Computed values

Co4InP10 [R3m] / GGA-PBE / total magnetic moment per atom: 0.00 μB per atom